At the DFT-r2SCAN level, orthorhombic PtNi2LaB (Imma, orthorhombic) shows a DOS(EF) of 0.51 per eV per atom.
At the DFT-r2SCAN level, Sc2Ti2Ge2N (I4/mmm) shows a DOS(EF) of 0.74 per eV per atom.
At the DFT-r2SCAN level, Ca2RhPt3As4 (P-4m2) shows a DOS(EF) of 0.61 per eV per atom.
At the DFT-r2SCAN level, cubic InPtNi4 (F-43m, cubic) shows a DOS(EF) of 0.79 per eV per atom.